DFT results

transition-state theory on ωB97M-V//r2SCAN+rVV10 run on bare amorphous HfO2, bis(ethylcyclopentadienyl)ruthenium adsorbed, 1.19 nm² cell (remark: not checked against measurements; crowded by its periodic images; one patch of a glass that a learned potential made) finished: kB T² d ln k_des/dT for molecular desorption at 250 °C = 1.46 eV, log10 of the rate coefficient for molecular desorption in s⁻¹ at 150 °C = 0.1, log10 of the rate coefficient for molecular desorption in s⁻¹ at 250 °C = 3.5, log10 of the rate coefficient for molecular desorption in s⁻¹ at 350 °C = 5.7, log10 of the rate coefficient for molecular desorption in s⁻¹ at 450 °C = 7.3
transition-state theory on optB88-vdW//r2SCAN+rVV10 run on clean ruthenium (0001) surface, tricarbonyl(trimethylenemethane)ruthenium adsorbed on a full inhibitor layer of (3-aminopropyl)triethoxysilane (bound by APTES → SiC9H22NO3* + ½ H2; 1.3 per nm²), simulation cell cross-section 1.57 nm² (remark: not checked against measurements; it binds more strongly between the inhibitors; with estimated vibrations) finished: kB T² d ln k_des/dT for molecular desorption at 250 °C = 0.63 eV, log10 of the rate coefficient for molecular desorption in s⁻¹ at 150 °C = 10.0, log10 of the rate coefficient for molecular desorption in s⁻¹ at 250 °C = 11.5, log10 of the rate coefficient for molecular desorption in s⁻¹ at 350 °C = 12.4
transition-state theory on r2SCAN+rVV10 run on SiO2(101) (α-cristobalite, 4.9 Si-H/nm²), bis(cyclopentadienyl)ruthenium adsorbed, simulation cell cross-section 1.63 nm² (remark: not checked against measurements) finished: kB T² d ln k_des/dT for molecular desorption at 250 °C = 0.37 eV, log10 A (s⁻¹), molecular desorption, 250 °C = 16.3, log10 of the rate coefficient for molecular desorption in s⁻¹ at 150 °C = 11.9, log10 of the rate coefficient for molecular desorption in s⁻¹ at 250 °C = 12.7
transition-state theory on r2SCAN+rVV10 run on W(110)-(2×1)-O (0.5 ML, threefold hollow sites), tricarbonyl(trimethylenemethane)ruthenium adsorbed on a full inhibitor layer of (dimethylamino)trimethylsilane (bound by SiMe3(NMe2) → SiC3H9* + C2H6N*; 1.2 per nm²), simulation cell cross-section 1.70 nm² (remark: not checked against measurements; the inhibitors move aside, over an unknown barrier; with estimated vibrations) finished: kB T² d ln k_des/dT for molecular desorption at 250 °C = 0.87 eV, log10 A (s⁻¹), molecular desorption, 250 °C = 19.6, log10 of the rate coefficient for molecular desorption in s⁻¹ at 150 °C = 9.3, log10 of the rate coefficient for molecular desorption in s⁻¹ at 250 °C = 11.3, log10 of the rate coefficient for molecular desorption in s⁻¹ at 350 °C = 12.6
transition-state theory on rev-vdW-DF2//r2SCAN+rVV10 run on NH/TiN(111) (1 ML, adsorbed at the next-layer N sites), tetrakis(tert-butoxo)hafnium adsorbed, simulation cell cross-section 1.47 nm² (remark: not checked against measurements) finished: kB T² d ln k_des/dT for molecular desorption at 250 °C = 0.77 eV, log10 of the rate coefficient for molecular desorption in s⁻¹ at 150 °C = 10.7, log10 of the rate coefficient for molecular desorption in s⁻¹ at 250 °C = 12.5